TaSn (I4/mmm), on the lattice of VSn / DFT (PBEsol) / computed bandgap: 0.00 eV
cubic Cs2NaHgF6 (Fm-3m), pressurized to 4 GPa / vdW-DF-C09 (remark: doubtful: a missing or small moment may come from starting with too little spin, or none) / computed bandgap: 0.00 eV
2H-tin disulfide (P-3m1), [11-20]–[1-100] shear strain: +3% / DFT-LDA / computed bandgap: 1.10 eV [measured: unstrained SnS2 (P-3m1): band gap 2.31 eV]
GeNi3Si2 (P4mm) / mBEEF / computed bandgap: 0.00 eV
In2Al4P3As3 (P3m1) / r2SCANh / computed bandgap: 2.18 eV
tetragonal IrTaO4 (I41md) / DFT-LDA / computed bandgap: 0.95 eV
Nb2TiAu2 (I4/mmm) / HSE06 hybrid DFT / computed bandgap: 0.00 eV
hexagonal ScIrGa (P-6m2) / HSEsol+SOC / computed bandgap: 0.00 eV